First-principles data

Crystal & Space group & System & Functional & Result \\
\hline
ScTi$_2$N$_2$ & C2/m & - & r²SCAN & heat of formation -1.68 eV per atom \\
Ni2HfSb & P63/mmc & (10-13) surface, no spin & r²SCAN & electron work function 4.35 eV \\